[PBEsol] potassium strontium zinc sulfide K2SrZn2S4 (space group C2/m): mean K-site bond distance (CN = 14) = 3.578 Å
[HSE06] K2BaCd2S4 (space group C2/m): mean K-site bond distance (CN = 14) = 3.789 Å